We ran r²SCAN+rVV10 on the reaction [C2H5O]* + Hf(NMe2)4 → NMe2* + [C2H5O]Hf(NMe2)3 (Hf(NMe2)4 = tetrakis(dimethylamido)hafnium) at a full inhibitor layer of ethanol (bound by EtOH → C2H5O* + ½ H2; 6.7 per nm²) on bare W(110) (1.48 nm² cell) (remark: an inhibitor lifts off the surface, over an unknown barrier; an unconfirmed saddle) and found that its Bader charge of the reacting W atom at the transition state is 0.27 e, its Bader charge of the reacting O atom at the transition state is -1.23 e, its Bader charge of the reacting Hf atom at the transition state is 2.45 e and its Bader charge of the reacting N atom at the transition state is -1.18 e.
We ran r²SCAN+rVV10 on the ligand transfer O* + SF4 → O-SF3* + F*, which hands F to a top W atom (originally bonded to 5 O) on bare monoclinic WO3(001) (1.08 nm² cell) and found that its Bader charge of the reacting W atom at the transition state is 3.21 e, its Bader charge of the reacting O atom at the transition state is -0.91 e, its Bader charge of the reacting S atom at the transition state is 2.48 e and its Bader charge of the reacting F atom at the transition state is -0.67 e.